Compound & Case & Theory & Remark & Result \\
\hline
cyclo[C(CHC)CCHCHCH] adsorbed on Rh(211) & - & RPBE//rev-vdW-DF2 & the same calculation in rev-vdW-DF2 missed its lab check & formation energy (against CH4(g) and H2(g)) 9.33 eV \\
AlCl2 adsorbed on Mo(110) & - & optB88-vdW//rev-vdW-DF2 & the same calculation in rev-vdW-DF2 missed its lab check; some starts fell apart, so it may be short-lived & formation energy (against Al(s), HCl(g) and H2(g)) -3.98 eV \\
CHCHCH on the Co/Si-terminated (110) surface of CoSi$_2$ & - & rev-vdW-DF2 & this method missed its lab check & formation energy (against CH4(g) and H2(g)) 2.12 eV \\
Ta(NH)Br$_2$ adsorbate on an ε-TaN(10-11) slab with N termination & - & optB88-vdW//rev-vdW-DF2 & the same calculation in rev-vdW-DF2 missed its lab check & formation energy (against Ta(s), HBr(g), NH3(g) and H2(g)) -6.12 eV \\
one added water molecule (whole or as two hydroxyls) in amorphous In-Ga oxide (In:Ga = 3:1) & at a site beside a void where it rests at charge 0 as two hydroxyls, with O bonded to Ga at 1.94 Å, In at 2.18 Å, and O bonded to In at 2.21 Å, In at 2.23 Å, Fermi level at the conduction band minimum, against water vapour & HSE06 (relaxed in HSE06) & a learned potential made the glass; not checked against measurements, and a related check on crystals missed; without dispersion; one site in one model & formation energy (charge 0) -1.03 eV \\
O interstitial in amorphous InGaZnO$_4$ (cooling rate 270 K/ps) & at a site where it rests at charge 0 as a peroxide ion, with O bonded to Zn at 1.94 Å, Zn at 1.98 Å, and O bonded to Zn at 1.93 Å, In at 2.15 Å, Fermi level at the conduction band minimum, against ½O2 & HSE06 & a learned potential made the glass; not checked against measurements, and a related check on crystals missed; one site in one model & formation energy (charge 0) 1.09 eV; formation energy (charge -2) -0.31 eV \\
interstitial O near the a-HfO$_2$/a-InGaZnO$_4$ interface & 0.5 Å into the amorphous HfO2 from interface 1, bonded to 1 O + 1 Zn at charge +2, bonded to 1 Hf + 1 In + 1 Zn at charge -2, Fermi level at the VBM of amorphous InGaZnO4, against O2 molecules & HSE06 & one site in one model; its depth differs with its charge; not checked against measurements & formation energy (charge +1) -0.55 eV; formation energy (charge -1) 3.12 eV \\
Si(CH$_3$)$_2$(OC(CH$_3$)(CHC(CH$_3$)(O))) adsorbed on the Ru(0001) surface & - & r2SCAN+rVV10//rev-vdW-DF2 & the same calculation in rev-vdW-DF2 missed its lab check & formation energy (against CH4(g), H2O(g), SiH4(g) and H2(g)) 2.66 eV \\
BC on Si-terminated NbSi$_2$(10-12) & - & optB88-vdW//rev-vdW-DF2 & the same calculation in rev-vdW-DF2 missed its lab check & formation energy (against BH3(g), CH4(g) and H2(g)) 0.31 eV \\
Cl interstitial in amorphous In-Ga-Zn-O (In:Ga:Zn = 2:1:1) & at a site where it rests at charge -1 as a chloride ion, with Cl bonded to Zn at 2.34 Å, Zn at 2.37 Å, Ga at 2.69 Å, Fermi level at the conduction band minimum, against ½Cl2 & r2SCAN & a learned potential made the glass; not checked against measurements; one site in one model & formation energy (charge -1) -0.57 eV \\
IrO(MeCp) adsorbed on Ir(111) & - & RPBE//rev-vdW-DF2 & the same calculation in rev-vdW-DF2 missed its lab check & formation energy (against Ir(s), CH4(g), H2O(g) and H2(g)) 8.32 eV \\
SiCl$_2$CH$_3$ on Si-terminated Mo$_3$Si(110) & - & r2SCAN+rVV10//rev-vdW-DF2 & the same calculation in rev-vdW-DF2 missed its lab check & formation energy (against CH4(g), SiH4(g), HCl(g) and H2(g)) -2.66 eV \\